Simulation summary

* Na3BSeS2 in C2/c: LDA+SOC hole mass (harmonic mean over directions) 1.644 m_e
* Sn2TiS6 in C2/m, nanosheet, layer number N = 1: LDA hole mass (harmonic mean over directions) 0.282 m_e
* MgCdTeSe in I212121: PBEsol hole mass (harmonic mean over directions) 0.300 m_e, energy of mixing from MgCdTe2 and MgCdSe2 in the I-42d structure 14.51 meV/atom
* AlGaS3 in C2/m: PBE (remark: doubtful) hole mass (harmonic mean over directions) 0.463 m_e
* Al5PSb2As2 in Cm: PBEsol hole mass (harmonic mean over directions) 0.321 m_e, energy of mixing from Al5PAs4 and Al5PSb4 in the Imm2 structure 17.35 meV/atom
* Na3LiTa2Nb2O12 in Cm: PBE (remark: doubtful) hole mass (harmonic mean over directions) 5.186 m_e
* WS2 in P63/mmc, nanosheet, layer number N = 1: GLLB-SC hole mass (harmonic mean over directions) 0.411 m_e
* Sn3RbCs2Br9 in P-3m1: PBE hole mass (harmonic mean over directions) 0.066 m_e
* Cu3AgO2 in R-3m: PBE hole mass (harmonic mean over directions) 0.578 m_e, shear modulus (Hill average) 9.80 GPa, Young's modulus (Hill average) 28.00 GPa, highest zone-centre vibration of the computed cell 603.6 cm⁻¹, Poisson's ratio (Hill average) 0.429, longitudinal speed of sound in a polycrystal 3.570 km/s
* PtSnS2Se2 in Pm: PBE (remark: doubtful: the gap is so narrow that the bands may be inverted) hole mass (harmonic mean over directions) 0.273 m_e
* H16As3PF4 in Cm: LDA (remark: doubtful) hole mass (harmonic mean over directions) 4.118 m_e
* AlZnScO4 in R3m: revPBE (remark: doubtful) hole mass (harmonic mean over directions) 1.964 m_e
* AlGa2ScO6 in R3: PBEsol hole mass (harmonic mean over directions) 2.063 m_e, energy of mixing from Sc3AlO6 and Ga3AlO6 in the R3 structure 15.81 meV/atom
* P-AuBr, nanosheet, thickness of 4 layers: PBE+D3 (remark: doubtful) hole mass (harmonic mean over directions) 0.699 m_e
* BiSbSTe2 in Cm: PBEsol (remark: doubtful: the gap is so narrow that the bands may be inverted) hole mass (harmonic mean over directions) 0.208 m_e
* NbTaLiNaS6 in R3: PBE hole mass (harmonic mean over directions) 1.053 m_e
* Sb2OS2 in C2/m, nanosheet, thickness of 2 layers: rev-vdW-DF2 (remark: doubtful) hole mass (harmonic mean over directions) 1.209 m_e
* Si2SnC in P31m: PBEsol (remark: doubtful: the gap is so narrow that the bands may be inverted) hole mass (harmonic mean over directions) 0.244 m_e
* rock-salt BaS in Fm-3m: LDA hole mass (harmonic mean over directions) 0.519 m_e
* InScN2 in R-3m: PBE hole mass (harmonic mean over directions) 0.418 m_e
* InGa2Al2As5 in Cm: PBE+D3 hole mass (harmonic mean over directions) 0.094 m_e
* B4P3N in P-43m: r2SCAN hole mass (harmonic mean over directions) 0.268 m_e, energy of mixing from BN and BP in the F-43m structure 367.6 meV/atom
* Ta2In2Sr3BaO12 in I4mm: PBE (remark: doubtful) hole mass (harmonic mean over directions) 0.667 m_e
* Li2H4O2BrCl in P21/m: PBE+D3 (remark: doubtful) hole mass (harmonic mean over directions) 1.453 m_e
* InNaS2 in R-3m: r2SCAN (remark: doubtful) hole mass (harmonic mean over directions) 0.786 m_e
* WTeS in C2/m, sheet, 1 layer: PBE+D3(BJ) hole mass (harmonic mean over directions) 1.798 m_e
* Al4CdZnO8 in F-43m: PBE hole mass (harmonic mean over directions) 0.890 m_e, shear modulus (Hill average) 78.98 GPa, Young's modulus (Hill average) 206.8 GPa, highest zone-centre vibration of the computed cell 797.0 cm⁻¹, energy of mixing from CdAl2O4 and ZnAl2O4 in the Fd-3m structure 15.74 meV/atom, Poisson's ratio (Hill average) 0.309
* Al2InF9 in P-3m1: WC (remark: doubtful) hole mass (harmonic mean over directions) 2.598 m_e
* CdZn2MgO4 in Pm: mBJ hole mass (harmonic mean over directions) 1.228 m_e
* Hf4SnGeSi2O16 in P-4m2: PBE hole mass (harmonic mean over directions) 2.774 m_e
* RuLaSrBaO6 in R3: PBEsol (remark: doubtful: the gap is so narrow that the bands may be inverted) hole mass (harmonic mean over directions) 2.796 m_e
* Y3LiS3Te2 in P-62m: PBE hole mass (harmonic mean over directions) 0.625 m_e, elastic constant C11 46.44 GPa, elastic constant C12 37.99 GPa, elastic constant C13 17.76 GPa, elastic constant C33 48.24 GPa, elastic constant C44 -0.28 GPa